Calculated properties

- MgO (Fm-3m), Sc on Mg's site next to a vacancy of O, charge 0, spin 1/2, about C2v symmetry, nucleus: Mg with 5 O at 2.07 to 2.14 Å, 2.93 Å from the atom with the most spin, mean of 2 alike: DD-PBE0 on HSE06 geometries (remark: the isotropic part lacks core polarization) isotropic ²⁵Mg hyperfine coupling a -19.0 MHz, axial ²⁵Mg hyperfine coupling b (A∥ = a + 2b) -1.41 MHz
- wurtzite AlN (P63mc), Mg on Al's site next to Y on Al's site, charge 0, spin 1/2, about Cs symmetry, nucleus: Mg with 4 N at 1.98 to 2.12 Å, part of the defect, 2.12 Å from the atom with the most spin: r2SCAN on HSE06 geometries (remark: the isotropic part lacks core polarization) isotropic ²⁵Mg hyperfine coupling a 3.65 MHz, axial ²⁵Mg hyperfine coupling b (A∥ = a + 2b) -0.43 MHz
- monoclinic zirconium dioxide, complex formed by C incorporated on the O sublattice and Mg incorporated on the Zr sublattice, charge 0, spin 1, on the O site with 3 Zr at a mean 2.09 Å, about C1 symmetry, nucleus: Mg with 6 O at 2.00 to 2.34 Å and 1 C at 2.40 Å, part of the defect, 2.4 Å from the atom with the most spin: HSE06 (remark: the isotropic part lacks core polarization) isotropic ²⁵Mg hyperfine coupling a 1.09 MHz, axial ²⁵Mg hyperfine coupling b (A∥ = a + 2b) -0.28 MHz
- monoclinic gallium(III) oxide, complex formed by In incorporated on the Ga sublattice and Mg incorporated on the Ga sublattice, charge 0, spin 1/2, on the Ga site with 6 O at a mean 2.00 Å and the Ga site with 6 O at a mean 2.00 Å, about C1 symmetry, nucleus: Mg with 6 O at 1.97 to 2.16 Å, part of the defect, 2.13 Å from the atom with the most spin: PBEsol on HSE06 geometries (remark: the isotropic part lacks core polarization) isotropic ²⁵Mg hyperfine coupling a 1.88 MHz, axial ²⁵Mg hyperfine coupling b (A∥ = a + 2b) -0.13 MHz